First-principles data

(101) surface of α-cristobalite SiO2 with a single-silanol density of 4.9 nm⁻², C atom (in C3H7Cl2HfO; bonded to 3 H and C; one of 2 alike) of the adsorbed product of the step O-HfCl3* + iPrOH → O-HfCl2(OiPr)* + HCl (earlier: HfCl4 binds at O-H and loses Cl as HCl), surface concentration Γ = 0.61 nm⁻²; r2SCAN+rVV10 (remark: the product may have lower forms); bond distance R(C–H) 1.09 Å; C-C bond distance 1.52 Å; Δz above the uppermost heavy atom of the adsorbate-free surface 1.7 Å
zinc indium gallium oxide ZnInGaO4 (space group R3m, No. 160), Ti_i; DD-RSH-CAM (remark: a lower state may be missing; a less sure level; the guest may have taken a host atom's site; this method missed its lab check on levels); spectral width of the emission at T = 300 K (h⁺ capture, initial q = +3) 0.78 eV